1. In₂ScSe₄ in R-3m, two-dimensional structure, number of layers: 2: LDA density of states within about 0.2 eV of the Fermi level 0.532 states/eV per atom
2. CsHSe, (100) slab, film thickness ~10 Å, plane indexed on the ordered lattice, Rb replacing the outermost Cs atoms: PBEsol+D3(BJ) ionization energy 3.97 eV
3. SnTeS₄, two-dimensional structure: PBEsol electron affinity 5.18 eV
4. GaZr₂N in R3m, (11-20)-oriented surface, 9.7 Å thick film: r²SCAN+SOC density of states within about 0.2 eV of the Fermi level 0.579 states/eV per atom
5. Nb₃B₂ in P4/mbm, niobium-site manganese (Mn_Nb) (12-fold site), dopant: Mn, 8.33%: WC density of states within about 0.4 eV of the Fermi level 0.359 states/eV per atom
6. TiVO3 in R3c: r2SCAN largest spin moment on one atom 2.128 μB
7. Ga₂PSb in P1, neutral antimony vacancy defect (v_Sb) (site 1 of 3), 24-atom supercell: r2SCAN mean outward shift of the defect site's first shell of neighbours -0.175 Å, largest shift of a host atom 0.613 Å
8. Bi₂InY in P4/mmm, (110)-oriented surface, 11.8 Å thick film: LDA work function 4.04 eV